With rev-vdW-DF2, we obtain for the band of the C-C stretch of CH bonded to two C and Hf (mixed with the bend of CH bonded to two C and Hf; 2 modes per cell) at the reacting site after the step O-H* + HfCp(NMe2)3 → O-Hf(C5H5)(NMe2)2* + HNMe2 on alpha-cristobalite SiO$_2$ (101) surface carrying 4.9 × 10¹⁴ single silanols/cm² (lateral cell size 1.6 nm²) (remark: not checked against measurements; the product may have lower forms) an infrared intensity per cell for polarization perpendicular to the surface of 0.0 km/mol.